Formula & Space group & Method & Lowest optical phonon at the zone centre (negative if imaginary) [cm⁻¹] \\
\hline
Ca3Hg2 & P4/mbm, tetragonal & SevenNet-l3i5 (machine-learned potential) & 41.88 \\